First-principles data

diamond cubic Si [Fd-3m], Se–vacancy defect pair (Se(Si)–V(Si)), charge-state-specific ground-state geometry by HSE06 hybrid DFT → P_min (q = +1, E_F at VBM), lowest principal value of the elastic dipole tensor P_ij (P > 0 for expansion) -20.6 eV, middle eigenvalue of the elastic dipole tensor, charge state +1, E_F at the valence band maximum (positive for lattice expansion) -3.8 eV, maximum eigenvalue of the elastic dipole tensor P_ij for q = +1 and E_F = E_VBM (positive = expansive) 3.2 eV
hydroxylated m-HfO2(001) surface at a bridging OH coverage of 7.6 nm⁻², band of the antisymmetric Mo-O stretch of O bonded to two Hf and Mo (mixed with the skeletal bend at Hf bonded to seven O; skeletal bend at Mo bonded to five O; the higher in wavenumber of 2 such; one mode per cell) at the reacting site after the step O-H* + O-MoO2Cl* → (O)2MoO2* + HCl (earlier: MoO2Cl2 binds at O-H and loses Cl as HCl), 1.1 nm² per periodic cell by GGA-PBEsol (remark: not checked against measurements; the product may have lower forms; less sure, as it couples to atoms that were held) → IR intensity per cell from the dynamic dipole normal to the surface 6.3 km/mol
V_O + NH complex near the a-SiO2/a-InGaZnO4 interface, 2.2 Å from interface 1 on the amorphous InGaZnO4 side by r2SCAN meta-GGA (remark: one site in one model; not checked against measurements) → BE relative to a free NH radical (positive = bound), charge state +1 initial and final 3.78 eV, BE relative to a free NH radical (positive = bound), charge state 0 initial and final 4.79 eV
Cl2 adsorbed on bare In0.5Ga0.5As(110), coverage 0.69 per nm², intact by rev-vdW-DF2//r²SCAN+rVV10 (remark: the same calculation in r2SCAN+rVV10 missed its lab check; the alloy is an ordered stand-in; at best metastable, as a reacted form is lower in r2SCAN+rVV10) → binding energy to the surface (negative if bound) -0.78 eV
α-Al2O3, C–Mg defect pair (C(O)–Mg(Al)), q = 0, point group C1 by r2SCAN meta-GGA → C–O bond length at the defect 1.613 Å, total spin magnetic moment 1 μ_B
amorphous In-Ga-O with In:Ga = 2:1, O atom (bonded to 1 In and 2 Ga; 3.24 Å from the defect) at an O vacancy (charge 0; the missing O was bonded to 1 In and 2 Ga; nearest metals In at 1.8 Å, Ga at 1.8 Å, Ga at 2.7 Å, Ga at 3.0 Å and In at 3.6 Å) by HSE06 on r²SCAN geometries (remark: such values missed their lab check; a learned potential made the glass; the structure isn't a minimum in HSE06; it may ionize in a larger cell) → ¹⁷O quadrupole coupling C_Q (eQV_zz/h) 5.58 MHz
Al substituting for Si at the coincidence interface of tetragonal MoSi2(110) with Si-terminated 3C-SiC(111), one solute atom per 0.71 nm², matched at 4:9 surface cells, rotated by 0.1°, SiC strained by -2% and -2.3% by r2SCAN meta-GGA (remark: not checked against measurements; an idealized interface, with no sites tried inside the SiC) → E_seg at the most stable segregation site, relative to a substitutional site in bulk MoSi2 (negative if bound) -0.02 eV
Ga-doped polar orthorhombic ZrO2 (Pca2₁) with Ga on 6.25% of cation sites and charge-compensating vacancies on 1.56% of O sites, (001) film, 0% biaxial strain, Zr30Ga2O63 SQS cell, homogeneous polarization switching via Pbcm with O crossing the cation planes by HSE06 on r²SCAN+rVV10 geometries → calculated electronic band gap (at the transition state) 4.90 eV
bare Rh(111), ordered monolayer of the thiol C7H8S (R-SH → RS* + ½ H2, R = benzyl), 4.02 molecules per nm², 2 per cell by rev-vdW-DF2 (remark: this kind of calculation missed its lab check; such tilts were far too large) → average tilt of the tails away from the perpendicular to the surface 42 deg
ordered Hf0.5Zr0.5O2 [Pc], Sr–Ti defect pair (Sr(Hf)–Ti(Hf)), defect with net charge -2 in the polar orthorhombic polymorph, (001) planes occupied alternately by hafnium and zirconium by r2SCAN meta-GGA (remark: such values missed their lab check) → initial-state E_B(defective) − E_B(pristine) for O 1s, averaged over 2 atoms 3.1 Å from the defect center -0.61 eV, initial-state chemical shift of the oxygen 1s binding energy for one atom 3.2 Å from the centre of the defect, referenced to the perfect lattice -0.22 eV, initial-state chemical shift of the oxygen 1s binding energy for one atom 3.7 Å from the centre of the defect, referenced to the perfect lattice -0.15 eV, initial-state chemical shift of the oxygen 1s binding energy for one atom 3.8 Å from the centre of the defect, referenced to the perfect lattice -0.18 eV, initial-state chemical shift of the oxygen 1s binding energy for one atom 3.9 Å from the centre of the defect, referenced to the perfect lattice -0.26 eV, initial-state chemical shift of the oxygen 1s binding energy for one atom 4.0 Å from the centre of the defect, referenced to the perfect lattice -0.67 eV
a 6-atom Pd cluster on bare RuO2(110), lowest form found, unreacted with the surface by r²SCAN+rVV10 (remark: this method missed its lab check; the slab's magnetism may be an artefact; this method wrongly makes the bulk metal magnetic) → formation energy per atom relative to the bulk metal 1.03 eV
Ga7AlAs8 [F-43m], interstitial Li, an ordered alloy by r²SCAN with HSE06 band edges + a hydrogenic model with r²SCAN's band mass (remark: a lower state may be missing; spin-orbit coupling matters here, and is left out) → (+/0) thermodynamic transition level above the valence band edge 1.48 eV, (+/0) thermodynamic transition level below the conduction band edge 0.01 eV
a single Al adatom at a B step (with a triangular microfacet), with Cu in every second site of its edge, of Al(111) by transition-state theory on PBEsol with r²SCAN+rVV10's prefactor (remark: the same calculation in r2SCAN+rVV10 missed its lab check on barriers; the added element's arrangement is assumed) → single-path hop rate of a step-attached adatom along the step foot at 25 °C 47000 s⁻¹, single-path hop rate of a step-attached adatom along the step foot at 100 °C 1.8e+06 s⁻¹, single-path hop rate of a step-attached adatom along the step foot at 250 °C 1.2e+08 s⁻¹, single-path hop rate of a step-attached adatom along the step foot at 400 °C 1.2e+09 s⁻¹
HfSiO4 [I41/amd], Be on Si's site by DD-RSH-CAM (remark: this charge state isn't settled) → shortest Be–O separation, defect charge -1 1.60 Å, displacement of Be from the lattice site in charge state -1 0.17 Å, shortest Be–O separation, defect charge -2 1.64 Å, displacement of Be from the lattice site in charge state -2 0.01 Å
amorphous oxide with a metal composition of In:Ga:Zn = 2:3:1, Ga atom (with a share of the trapped electrons; neighbours O at 1.88, 1.88 and 1.91 Å; nearest metal In at 2.58 Å; 3.11 Å from the defect) at an O vacancy holding one H (charge -1; as H on metal; the missing O was bonded to 3 In; nearest metals In at 1.8 Å, In at 2.3 Å, In at 2.5 Å, Zn at 2.9 Å and Ga at 3.0 Å) by LAK ΔSCF on r²SCAN geometries (remark: not checked against measurements; a learned potential made the glass; metals trap two of the electrons, and in HSE06 such forms are almost never as stable as charge +1; without the cell's charged background, about 0.2 eV higher per unit of positive charge) → Ga 2p core-level shift (CLS) from the mean Ga binding energy in the pristine film -0.47 eV
amorphous Ga-Zn-O with Ga:Zn = 5:1, Zn atom (bonded to 3 O; 3.92 Å from the defect) at an O vacancy holding one H (charge +1; as H on metal; the missing O was bonded to 3 Ga; nearest metals Ga at 1.7 Å, Ga at 1.8 Å, Ga at 2.6 Å, Ga at 3.3 Å and Ga at 3.4 Å) by HSE06 on r²SCAN geometries (remark: such values missed their lab check; a learned potential made the glass; includes a lasting rearrangement of the glass) → ⁶⁷Zn C_Q 34.8 MHz
monoanion [WO2(C4H4O5)(OH)]⁻ in water solution, distorted octahedral, singlet, ligand bound by 1 alcohol O and 2 carboxyl O, protonated at carboxyl O; ligand, in any protonation state: L-malate by B3LYP-D4/C-PCM with no outer waters → d(W–O, ligand alcohol) 1.953 Å, d_min(W–O_carboxyl) 2.183 Å, maximum W–O(carboxyl) bond distance 2.525 Å, shortest W–oxo bond length 1.740 Å, maximum W=O distance 1.749 Å, bond length R(W–OH) 1.932 Å
OH-terminated β-Ga2O3(010) with 5.8 terminal and 5.8 bridging hydroxyls per nm², surface O atom (bonded to H and Ga, and to Zr of the adsorbate; 0.2 Å below the adsorbate-free surface's top heavy atom) beside the adsorbed product of the step O-H* + ZrCp(NMe2)3 → O-Zr(C5H5)(NMe2)2* + HNMe2, θ = 0.73 nm⁻² by r²SCAN on r²SCAN+rVV10 geometries (remark: the product may have lower forms) → ground-state partial charge on O from Bader analysis -1.29 e, Bader charge of O with the core hole (hole charge included) -0.84 e
gas-phase dissociation Cr(CO)5(CNMe) → Cr(CO)5 + CNMe, CNMe: methyl isocyanide by ωB97M-V//ωB97X-D3(BJ) (remark: not checked against measurements) → ΔE_diss(0 K) 1.80 eV
SiH2(NHtBu)2 adsorbed on W(110), with half a layer of O in threefold hollows (2×1), coverage 0.59 per nm², reacted: split into SiC8H21N2 (on O) and H (on W), 1 Si-H bond opened by r²SCAN+rVV10 (remark: not checked against measurements; other products may be lower) → reactive adsorption energy E_ads vs. gas-phase adsorbate (more negative = stronger binding) -2.24 eV
the first transition state in the aqueous cleavage of the Ge-Si bond of Ge(OH)F2-SiH3 (a cluster model of SiGe) by water, 3 further explicit waters, in pure water, associative path; at this point: Ge-O forms and H transfer by ωB97M-V/SMD//B3LYP-D4 → Ge-Si Wiberg bond order (bond to the leaving group) 0.91, intrinsic atomic orbital (IAO) charge on the Ge center 1.41 e, IAO-derived partial atomic charge on the Si being displaced 0.41 e, WBI of the forming Ge–O bond 0.37
H interstitial in amorphous In-Ga-Zn-O (In:Ga:Zn = 5:1:6), N = 162 atoms, sample 3 by HISS + transition-state theory with r²SCAN prefactors (remark: a learned potential made the glass; the activation energy is too high, to judge by measurements) → log10 of the defect diffusivity in cm²/s, charge +1, 100 °C -17.2, log10 of the defect diffusivity in cm²/s, charge +1, 200 °C -13.9, log10 of the defect diffusivity in cm²/s, charge +1, 300 °C -11.8
La_Hf at the 180° domain wall on (010) in polar orthorhombic Hf0.5Zr0.5O2 (space group Pca2_1), in-register polar layers, tetragonal pattern unchanged, c-axis alternating cation layers, biaxial strain +1% normal to the polar axis, defect charge -1, non-polar parent-cell position (0, 0, 0), 1 defect/53 Å² of wall, oxygen not leaving its cation tetrahedron as the wall moves by LDA on r²SCAN+rVV10 geometries (remark: not checked against measurements; uncorrected for its images' field, which can attract the wall; may be far too low, as this method favours a form midway through the step) → barrier to the wall stepping through the defect in the more favorable direction 0.013 eV, ΔE‡ of the domain-wall step through the defect, harder direction 0.354 eV
PtAl2 intermetallic [Fm-3m], N–vacancy defect pair (N(i)–V(Al)) by RPBE + defect scattering theory (remark: not checked against measurements; only metastable, as the same atoms are lower as a pair) → residual resistivity per atomic percent in the dilute limit 17.3 μΩ cm per at.%